DFT results

formula; symmetry; case; method; net spin on the atom (in its Voronoi cell) [electrons]; net s spin on the atom (in its PAW sphere) [electrons]; net p spin on the atom (in its PAW sphere) [electrons]; net d spin on the atom (in its PAW sphere) [electrons]
4H-SiC; P6₃mc; hydrogen-nitrogen pair (Hᵢ–Nᵢ), 4H polytype, charge +1, spin 1/2, about Cs symmetry, nucleus: Si with 1 N at 1.75 Å and 3 C at 1.84 to 1.88 Å, 1.75 Å from the atom with the most spin; HSE06 hybrid DFT; -0.002; -0.002; -0.006; 0.005
Si-I; -; manganese interstitial, charge 0, spin 3/2, about C3v symmetry, nucleus: Si with 4 Si at 2.34 to 2.42 Å and 1 Mn at 2.43 Å, 2.43 Å from the atom with the most spin, mean of 3 alike; HSE06 hybrid DFT; 0.023; -0.008; 0.014; -0.002